* hexagonal Ti5Si3 (P6_3/mcm, No. 193), ruthenium diffusing interstitially: PBEsol on r²SCAN geometries (remark: not checked against measurements) migration barrier Em (∥ [001]) 0.42 eV, activation energy for migration in three dimensions 3.20 eV, formation energy of the highest transition state for Ru migration, referenced to bulk Ru 1.53 eV
* diffusion of the interstitial H along the Σ3 (111)[1-10] symmetric tilt grain boundary in CsCl-type NiAl: r2SCAN (remark: not checked against measurements) [1-10] migration barrier 0.84 eV, [11-2] migration barrier 0.84 eV, lowest activation energy for migration along the boundary minus that in the bulk 0.29 eV, migration barrier in the easiest direction minus the bulk's, plus the segregation energy -0.38 eV